formula	space group	functional	heat of formation [eV/atom]
Cd₂P₃Cl	C2/c, monoclinic	r²SCAN+rVV10	-0.50
RbI2Cl	R3m	r²SCAN+rVV10	-1.06
Th₂RuZn	Amm2, orthorhombic	r2SCAN	-0.37
Mg₂Zr₂Se₂S₃	P-3m1, trigonal	r2SCAN	-1.58